| crystal | system | method | mean Ti–N(ammine) distance [angstrom] | mean titanium–oxygen distance for inner-sphere water ligands [angstrom] | count of donated hydrogen bonds to outer-sphere water | count of accepted hydrogen bonds from outer-sphere water |
|---|---|---|---|---|---|---|
| aqueous [Ti(NH3)(H2O)6]4+ complex | capped trigonal prismatic, singlet | B3LYP-D4/C-PCM with 12 explicit outer waters | 2.169 | 2.036 | 13 | 0.00 |